{"formula": "interstitial oxygen in a stack of amorphous Al₂O₃ sandwiched between W(110) electrodes", "case": "located in the electrode at a distance of 3.5 Å from interface #1, areal concentration 8.8×10¹³ cm⁻²", "xc": "LAK", "remark": "one site in one model; only its sign was checked against measurements", "change in the barrier to electrons at the gate electrode (positive when the effective work function goes up) [eV]": -0.02}
{"formula": "indium gallium zinc oxide", "sg": "P2/m, no. 10", "case": "vacancy–Si defect pair (V_Zn–Si_Ga), Ga and Zn ordered in rows, charge 0, spin 1/2, about C1 symmetry, nucleus: Zn with 4 O at 1.97 to 1.99 Å, 1.99 Å from the atom with the most spin", "xc": "r2SCAN on HSE06 geometries", "remark": "this charge is never the stable one", "eQV_zz/h (⁶⁷Zn) [MHz]": 10.2, "net spin within the atom's Voronoi cell [electrons]": 0.005}
{"formula": "unmodified ruthenium (0001)", "case": "ordered monolayer of the alcohol C8H18O (R-OH → RO* + ½ H2, R = octyl)", "xc": "rev-vdW-DF2", "remark": "this kind of calculation missed its lab check", "packing density with the lowest energy per molecule among 3.97, 4.54 and 5.29 [molecules/nm²]": 4.54}
{"formula": "first transition state in the aqueous oxidation of the In-As bond of In(OH)2(H2O)-AsH2 (a cluster model of InAs) by HO2⁻", "case": "3 further explicit waters, etchant at 1 mol/L, multistep oxidation; at this point: As-O forms and O-O breaks", "xc": "ωB97M-V/SMD//B3LYP-D4", "remark": "probably too high, as this functional overestimates saddles with a long O-O bond", "Wiberg bond order (WBO) of the indium–arsenic bond to the leaving group": 0.80, "IAO partial charge of the central In [e]": 1.33, "IAO atomic charge on the departing As atom [e]": -0.02}
{"formula": "electron-induced cleavage of a free Ru(CO)₄(OH₂) molecule into neutral Ru(CO)₃(OH₂), the CO⁺ fragment ion and 2 outgoing electrons", "xc": "r2SCAN-D4//ωB97X-D3(BJ)", "remark": "not checked against measurements", "thermochemical threshold at 0 K [eV]": 15.07}
{"formula": "bare W(110)", "case": "reaction Hf(MeCp)2Me(OMe) → C14H19HfO* + H* (by C-H scission; Hf(MeCp)2Me(OMe) = methoxo(methyl)bis(methylcyclopentadienyl)hafnium) at a full inhibitor layer of 3-hexyne (bound by hexyne → C6H9* + ½ H2; 3.4 per nm²), 1.48 nm² cell, gas at 10 Pa", "xc": "transition-state theory on r2SCAN+rVV10", "remark": "not checked against measurements; a product has no bond to the surface, and might desorb; assumes that the H is carried off; with estimated vibrations", "log10 of the site-normalized net reaction rate in s⁻¹ at 150 °C, with competing channels neglected": -16.9, "log10 of the site-normalized net reaction rate in s⁻¹ at 250 °C, with competing channels neglected": -14.5, "log10 of the site-normalized net reaction rate in s⁻¹ at 350 °C, with competing channels neglected": -12.9}
{"formula": "a-SiO₂ (4.1 OH/nm²)", "case": "reaction O-H* + HfCl4 → O-HfCl3* + HCl at a full inhibitor layer of butylphosphonic acid (bound by BuPO3H2 + OH* → PC4H10O3* + H2O; 3.4 per nm²), less one molecule per cell,, A = 1.45 nm² per cell", "xc": "r2SCAN+rVV10", "remark": "not checked against measurements; one patch of a glass that a learned potential made; the slab has a lower form", "saddle-point energy relative to the isolated reactants [eV]": -1.01, "energy barrier with respect to the adsorbed state [eV]": 1.30, "TS energy on the inhibited surface relative to that on the uninhibited surface, each at its best site [eV]": -0.28, "reaction energy with the products still adsorbed, referenced to the separated reactants [eV]": -1.05, "E(separated products) − E(separated reactants) [eV]": -0.95}
{"formula": "slab model of the orthorhombic Pca21 ZrO₂ (100) surface (free-standing, 6 cation layers)", "case": "polar axis ∥ c, double-sided NH₃ adsorption at 1 per 26 Å² per face", "xc": "r2SCAN+rVV10", "remark": "the same calculation in HSE06 missed its lab check; sensitive to the arrangement of H; the k-mesh can miss a band edge", "mean bulk-based ionization potential (IP) of the top and bottom surfaces [eV]": 6.69}
{"formula": "gas-phase reaction SiMe(OMe)3 + NH3 → Si(NH2)(OMe)3 + CH4", "xc": "r2SCAN-D4//PBE0-D3(BJ)", "enthalpy change of the reaction at 298 K [kJ mol⁻¹]": -66.1}
{"formula": "Si(100)-(2×1), with one NH2 and one H on each dimer, and every NH2 on the same side of the row", "xc": "HSE06//r2SCAN+rVV10", "remark": "a thin slab's edges, which may be those of its other face", "valence band maximum relative to vacuum [eV]": -4.75, "energy of the bottom of the conduction band, with the vacuum level as zero [eV]": -3.05}
{"formula": "zinc-blende GeSi", "sg": "F4̄3m, no. 216", "case": "interstitial W atom, μ_i = μ_i(pure element) for every species", "xc": "HSE06", "remark": "a lower state may be missing; a hybrid suits this metal reservoir poorly; not checked against measurements", "defect formation energy at mid-gap [eV]": 3.99, "thermodynamically stable charge state at E_F = E_VBM + E_g/2 [e]": 0.00, "formation energy E_f of the defect with charge +1 for a Fermi level at the top of the valence band [eV]": 3.68, "formation energy E_f of the defect with charge 0 for a Fermi level at the top of the valence band [eV]": 3.99}
{"formula": "methylated silica glass (SiCOH) with three Si atoms for every two methyl groups (simulation cell Si₂₇C₁₈O₄₅H₅₄)", "case": "reaction Si-CH3 + H2O → Si-OH + CH4 of one molecule with one Si-CH3 bond, for one 1.83 Å Si–C bond selected for low transition-state energy, attacked Si coordinated by 3 O and 1 C, leaving C by 3 H and 1 Si, at 110°, 111° and 113° to the breaking bond", "xc": "r2SCAN on r2SCAN+rVV10 geometries", "remark": "the same calculation in r2SCAN+rVV10 missed its lab check on reaction energies; the glass is a bond-switching model", "ΔE_rxn (vs. free molecule + empty glass, by-product removed to the gas phase, negative = favourable) [eV]": -1.40}